Calculated properties

Crystal  Symmetry  Case  Method  Result
BaY2NiO5  Immm, no. 71  (011) facet, outermost layer half a layer of Ba, subsurface O  r²SCAN+U  local magnetic moment of the topmost Ni atoms 1.59 μ_B
MoTeS  P63mc, no. 186  -  r²SCAN+rVV10  formation enthalpy -0.59 eV/atom